Simulation summary

β-zinc pyrovanadate (110) surface in C2/m; r2SCAN; adsorption energy of whole H2 in r2SCAN: -0.09 eV
Zn2NCl (100) surface in Pna21; r2SCAN; adsorption energy of whole H2 in r2SCAN: -0.09 eV
Ti3CSb (101) surface in Imma; r2SCAN; adsorption energy of whole H2 in r2SCAN: -0.45 eV
Cu2La2O5 (110) surface in Pbam; r2SCAN; adsorption energy of whole H2 in r2SCAN: -0.13 eV
Mg6LaGe2 (112) surface in P4/mmm; r2SCAN; adsorption energy of whole H2 in r2SCAN: -0.16 eV
GaY3O (100) surface in Pnma; r2SCAN; adsorption energy of whole H2 in r2SCAN: -0.17 eV
Cu4SbP10 (10-11) surface in R3m; r2SCAN; adsorption energy of whole H2 in r2SCAN: -0.20 eV
A15 AuTa3 (111) surface; r2SCAN; adsorption energy of whole H2 in r2SCAN: -0.53 eV
Pt2Ni5 (711) surface in Cmmm; r2SCAN; adsorption energy of whole H2 in r2SCAN: -0.27 eV
Al3Mg9Sr (010) surface in C2/m; r2SCAN; adsorption energy of whole H2 in r2SCAN: -0.08 eV
Sc6FeSb2 in P-62m, (10-10) surface; r2SCAN; adsorption energy of whole H2 in r2SCAN: -0.20 eV
SrGeTeO6 (11-22) surface in P312; r2SCAN; adsorption energy of whole H2 in r2SCAN: -0.11 eV